DFT results

Formula & Symmetry & Functional & Result & observed \\
\hline
La$_4$GeBiS$_2$ & #10 & r2SCAN+rVV10 & elastic modulus c$_{11}$ 108 GPa; elastic modulus c$_{12}$ 36.9 GPa; elastic modulus c$_{13}$ 47.0 GPa; elastic modulus c$_{22}$ 117 GPa; elastic modulus c$_{23}$ 51.9 GPa; elastic modulus c$_{33}$ 105 GPa & - \\
PdCuAu$_2$ & #123 & DFT-r2SCAN & atomic volume 15.3 Å³/atom & - \\
Ti2NiAl3 & P63/mmc & DFT-r2SCAN & σ$_{abs}$/V for a small spherical nanoparticle in water at λ = 400–700 nm 15 μm²/μm³; σ$_{abs}$/V for a small spherical nanoparticle in water at λ = 700–1350 nm 4.8 μm²/μm³ & - \\
LaCr$_2$CmO$_6$ & #26 & r2SCAN+U & atomic volume 11.7 Å³/atom & - \\
Cu$_5$Ga & #155 & DFT-r2SCAN & imaginary part of the interband dielectric function at 3 eV 7.2; imaginary part of the interband dielectric function at 5 eV 6.8 & - \\
Ca$_2$Fe$_3$Sb(PO$_4$)$_6$ & #146 & r2SCAN+U & bulk modulus B 108 GPa & - \\
InMo$_3$Se$_3$ & #176 & DFT-HSE06 & theoretical fundamental gap including spin–orbit effects 0.00 eV & band gap = 0 eV (a metal, no gap) \\
Cl3 F1 K2 Pt1 & #38 & r2SCAN+rVV10 & energy separation between the two highest valence bands 0.15 eV & - \\
HfPd2Zn & Fm-3m & DFT-r2SCAN & reflection dip wavelength λ$_{dip}$ 520 nm; reflectance R(λ$_{dip}$) 29 % & - \\
HfTa$_3$Si$_2$ & #42 & DFT-r2SCAN & minimum Si–Si interatomic distance 2.54 Å; distance between the nearest tantalum and silicon atoms 2.65 Å; distance between the nearest hafnium and silicon atoms 2.69 Å & - \\
ZnMnO$_3$ & #12 & r2SCAN+U & net spin moment 0.00 μB/atom & - \\
C12H11NO2S & P-1 & r2SCAN+rVV10 & elastic modulus c$_{44}$ 7.9 GPa; elastic modulus c$_{55}$ 10.8 GPa; elastic modulus c$_{66}$ 1.7 GPa; elastic modulus c$_{14}$ 0.9 GPa; elastic modulus c$_{15}$ 1.1 GPa; elastic modulus c$_{16}$ 0.7 GPa & - \\